First-principles data

We ran HSEsol on 2H delafossite AlCuO2 ((10-10) in-plane biaxial strain of +1.6%, no out-of-plane cell relaxation) and found that its theoretical band gap E_g is 3.4 eV.